Calculations on ZrCu4Mg (F-43m) with hybrid DFT (HSE06) yield a Poisson's ratio (Hill average) of 0.289, a longitudinal speed of sound in a polycrystal of 5.159 km/s, a transverse speed of sound in a polycrystal of 2.811 km/s and an elastic Debye temperature of 380.9 K.

With DFT (LDA), we obtain for NiPt<sub>4</sub>Fe<sub>5</sub> (Pmmm) a Poisson's ratio (Hill average) of 0.302, a longitudinal speed of sound in a polycrystal of 5.221 km/s, a transverse speed of sound in a polycrystal of 2.780 km/s and an elastic Debye temperature of 397.9 K.

With DFT (r2SCAN), we obtain for BaInO3 (Pm-3m) a Poisson's ratio (Hill average) of 0.295, a longitudinal speed of sound in a polycrystal of 5.336 km/s, a transverse speed of sound in a polycrystal of 2.877 km/s and an elastic Debye temperature of 387.1 K.

With DFT-PBEsol, we obtain for Hg3SnS4 (Pm-3m) a Poisson's ratio (Hill average) of 0.340, a longitudinal speed of sound in a polycrystal of 3.684 km/s, a transverse speed of sound in a polycrystal of 1.815 km/s and an elastic Debye temperature of 219.9 K.

Calculations on NaCl-type zinc telluride with DFT-PBEsol yield a Poisson's ratio (Hill average) of 0.323, a longitudinal speed of sound in a polycrystal of 3.759 km/s, a transverse speed of sound in a polycrystal of 1.922 km/s and an elastic Debye temperature of 226.6 K. Experiment gives ZnTe (F-43m) a Poisson's ratio of 0.31 and a longitudinal speed of sound of 3.8 km/s (298 K). Experiment gives ZnTe (zincblende, F-43m) a Debye temperature of 223 K (from elastic constants, low-temperature limit).

With DFT-PBEsol, we obtain for pyrochlore calcium pyrotantalate a Poisson's ratio (Hill average) of 0.232, a longitudinal speed of sound in a polycrystal of 6.711 km/s, a transverse speed of sound in a polycrystal of 3.965 km/s and an elastic Debye temperature of 558.1 K.

With DFT-PBEsol, we obtain for TaZrPb<sub>2</sub>O<sub>6</sub> (Fm-3m) a Poisson's ratio (Hill average) of 0.393, a longitudinal speed of sound in a polycrystal of 5.049 km/s, a transverse speed of sound in a polycrystal of 2.123 km/s and an elastic Debye temperature of 298.6 K.

With WC, we obtain for TaRb<sub>2</sub>Br<sub>6</sub> (Fm-3m) a Poisson's ratio (Hill average) of 0.272, a longitudinal speed of sound in a polycrystal of 2.310 km/s, a transverse speed of sound in a polycrystal of 1.294 km/s and an elastic Debye temperature of 136.0 K.